PET-OMat-S (machine-learned potential) run on Sr2PbSn3O6, sheet (remark: doubtful: the cell and its end members may not have kept one structure) finished: energy of mixing from PbSnO2 and SrSnO2 as such sheets = -18.85 meV/atom